Computed values

Calculations on TiTaSi in Fmmm with r2SCAN yield an incompressibility of 189 GPa.
Calculations on In$_{2}$SnSe in I$\bar{4}$2d with r2SCAN+rVV10 yield an incompressibility of 43 GPa.
Experimentally, Zr2Al3C4 (P63mc) has a bulk modulus of 195 GPa (ceramic). With r2SCAN, we obtain for Zr$_{2}$Al$_{3}$C$_{4}$ in P6$_{3}$/mmc an incompressibility of 201 GPa.
With r2SCAN, we obtain for YFe$_{2}$Al$_{2}$B in P4/mmm an incompressibility of 108 GPa.
With r2SCAN, we obtain for Fe$_{5}$Ga$_{2}$Si in C2/m an incompressibility of 150 GPa.
With r2SCAN+rVV10, we obtain for Tl$_{2}$SnAs$_{2}$Se$_{6}$ in P$\bar{3}$ an incompressibility of 33 GPa.
With r2SCAN, we obtain for BiMg$_{2}$FeO$_{6}$ in R3 an incompressibility of 152 GPa.
Calculations on Co21Ge2B6 in Fm-3m with r2SCAN yield an incompressibility of 235 GPa.
Calculations on B20 RuGe in P213 with PBEsol yield an incompressibility of 197 GPa.
As measured, InAs (F-43m) has a bulk modulus of 59.2 GPa (4-coordinated). With r2SCAN, we obtain for zinc-blende indium(III) arsenide an incompressibility of 57 GPa.
With r2SCAN+U+rVV10, we obtain for Ruddlesden–Popper Sr$_{3}$Ti$_{2}$O$_{7}$ in I4/mmm an incompressibility of 159 GPa.
With r2SCAN, we obtain for Ti$_{4}$TaC$_{4}$ in I4/m an incompressibility of 227 GPa.
Calculations on Rh3In2Sn2 in R-3m with r2SCAN yield an incompressibility of 135 GPa.
With r2SCAN, we obtain for MnCoAl$_{5}$ in P4/mmm an incompressibility of 109 GPa.
Calculations on SrInBi$_{2}$ in P4/mmm with r2SCAN+rVV10 yield an incompressibility of 43 GPa.
Calculations on In$_{2}$BiAs in I$\bar{4}$2d with r2SCAN+rVV10 yield an incompressibility of 48 GPa.
With r2SCAN, we obtain for Y2Fe3Al in R-3m an incompressibility of 85 GPa.
Calculations on Si$_{3}$As$_{4}$ in P$\bar{4}$3m with r2SCAN yield an incompressibility of 66 GPa.
With r2SCAN, we obtain for Mg2SeS in P-4m2 an incompressibility of 54 GPa.
Calculations on trisodium borate in P2$_{1}$/c with r2SCAN yield an incompressibility of 57 GPa.
With r2SCAN+U, we obtain for mercury chromite in Fd$\bar{3}$m an incompressibility of 180 GPa.
Calculations on Heusler Ni$_{2}$MnSb with r2SCAN yield an incompressibility of 149 GPa.
With PBEsol, we obtain for TiGeSi in Fdd2 an incompressibility of 139 GPa.
Calculations on Ti2Mn3Si in P63/mmc with r2SCAN yield an incompressibility of 107 GPa.